Calculated properties

| crystal | case | theory | remark | result |
|---|---|---|---|---|
| W occupying Ru sites at the coincidence-lattice interface of RuAl(110) against N-terminated TiN(111) | on the most open Ru position, 1 solute per 1.64 nm², 13:21 surface-cell ratio, 11.3° in-plane rotation, TiN under 1.7% and -1.2% strain | r2SCAN | not checked against measurements; an idealized interface, with no sites tried inside the TiN | energy of the segregated solute minus that of the solute on a substitutional site in bulk RuAl -0.48 eV |
| amorphous gallium zinc oxide with an atomic Ga:Zn ratio of 5:1 | O atom (bonded to 3 Ga at 1.80 to 2.17 Å), quenched structure 5, no defects | r²SCAN with semicore states | such values missed their lab check; a learned potential made the glass; the sign means little, as η is near 1 | ¹⁷O quadrupole coupling C_Q (eQV_zz/h) -5.49 MHz |